Calculated properties

[r2SCAN+rVV10] bare Cu(111), reaction [C4H9S]* + SiH2(NEt2)2 → NEt2* + [C4H9S]SiH2(NEt2) (SiH2(NEt2)2 = bis(diethylamino)silane) at a full inhibitor layer of butanethiol (bound by BuSH → C4H9S* + ½ H2; 6.1 per nm²), 1.48 nm² cell (remark: not checked against measurements; a surface atom is drawn up, over an unknown barrier; from a constrained structure, not a true saddle): transition-state energy (relative to the separated reactants) = 3.39 eV, activation barrier (from the adsorbed state) = 3.85 eV
[optB88-vdW//r2SCAN+rVV10] amorphous SiO2 with 4.1 OH per nm², reaction O-H* + HfCl4 → O-HfCl3* + HCl at a full inhibitor layer of (dimethylamino)dimethyl(octyl)silane (bound by SiMe2(nOct)(NMe2) + H* → SiC10H23* + C2H7N; 2.8 per nm²), less one molecule per cell,, 1.45 nm² cell (remark: not checked against measurements; an unconfirmed saddle; one patch of a glass that a learned potential made; the reference layer relaxed to a lower form; the slab has a lower form): transition-state energy (relative to the separated reactants) = -0.16 eV, activation barrier (from the adsorbed state) = 0.79 eV, shift of the transition-state energy by the inhibitor (inhibited less uninhibited surface, each at its best site) = 0.53 eV